Calculated properties

HSE06-D3//r2SCAN+rVV10 gives Al(OiPr)3 adsorbed on hydroxylated α-Al2O3(0001), with 15.3 bridging OH per nm² (coverage 0.73 per nm², intact) (remark: not checked against measurements; counts from the monomer, though the vapour can be largely dimers) an E_ads (negative for stable adsorption) of -3.15 eV. HSE06 on r2SCAN geometries predicts that a Zn atom (bonded to 4 O; to 5 O without the defect; 2.29 Å from the defect) at an O vacancy holding two H (charge 0; as two H on metals; the missing O was bonded to 2 Ga and 2 Zn; nearest metals Zn at 1.8 Å, Ga at 2.0 Å, Ga at 2.1 Å, Zn at 2.3 Å and Ga at 3.3 Å) in amorphous gallium-zinc oxide (5:1 Ga:Zn) (remark: such values missed their lab check; a learned potential made the glass) has a C_Q(⁶⁷Zn) of -20.5 MHz. rev-vdW-DF2 gives the Al(CH<sub>3</sub>CH(CH<sub>2</sub>)CH<sub>3</sub>)2Cp adsorbate on the (110) face of NiAl terminated by aluminum and nickel (remark: this method missed its lab check; some starts fell apart, so it may be short-lived) a formation energy E_f with respect to Al(CH3CH(CH2)CH3)2Cp(g) of -1.14 eV and a formation energy E_f with respect to solid aluminum and gaseous CH4 and H2 of 9.76 eV. r2SCAN+rVV10 gives initially clean TiN(100) with 8.4 nm⁻² of N replaced, each by 3 F (0.71 nm² slab cell) (remark: a rebuilt layer, which a real surface needn't reach) a mean QTAIM (Bader) atomic charge of added F bonded to 3 Ti of -0.78 e and a mean F-Ti bond length for added F bonded to 3 Ti of 2.126 Å. DD-r2SCAN predicts that the C_O defect in β-gallium(III) oxide (O site with Ga coordination number 3 and average bond distance 1.91 Å, supercell moment 0 μB for charge +2, 1 μB for charge +1, metastable atomic arrangement for charge +1) (remark: one charge is never the lowest (negative U); such values missed their lab check) has a FWHM at 0 K of the luminescence from electron capture by a centre of charge +2 of 0.56 eV. ωB97M(2)//PBE0-D3(BJ) gives the gas-phase reaction GaEt3 + HF → GaEt2F + C2H6 (remark: not checked against measurements; the barrier from the reactants' complex may be much higher) a Δ‡H (one step, 298 K, from separated reactants) of 13.7 kJ mol⁻¹. transition-state theory on r2SCAN+rVV10 gives MoCl5 adsorbed on a full inhibitor layer of butanoic acid (bound by nPrCOOH + NH2* → C4H7O2* + NH3; 4.3 per nm²) on amorphous Si3N4 with 4.3 NH2 and 4.3 NH per nm² (1.16 nm² cell, gas at 10 Pa) (remark: not checked against measurements; its electronic state is in doubt; one patch of a glass that a learned potential made; the slab has a lower form; with estimated vibrations) a log10 θ_mol,eq (fractional, non-reactive) at 400 °C of -8.6. LAK ΔSCF on r2SCAN geometries predicts that an O atom (neighbours Ga at 1.90 Å (which has 4 O), Ga at 1.92 Å (4 O), Zn at 2.02 Å (4 O), Zn at 2.23 Å (5 O); 2.69 Å from the defect) at an O vacancy holding one H (charge +1; as H on metal; the missing O was bonded to 2 Ga and 1 Zn; nearest metals Ga at 1.8 Å, Zn at 2.2 Å, Ga at 2.8 Å, Ga at 3.1 Å and Ga at 3.3 Å) in amorphous gallium-zinc oxide (2:1 Ga:Zn) (remark: not checked against measurements; a learned potential made the glass; without the cell's charged background, about 0.2 eV higher per unit of positive charge) has an O 1s core-level binding energy shift relative to the O average in the defect-free film of 0.75 eV.